Simulation summary

r²SCAN+rVV10 shifted to the HSE06 gap gives C12HNF10 (space group C2) a refractive index n for 589 nm light polarised at 32° to the c axis of 1.53, a refractive index along the b axis at 589 nm of 1.77 and a refractive index at 589 nm in a direction 18° from the a axis of 1.99.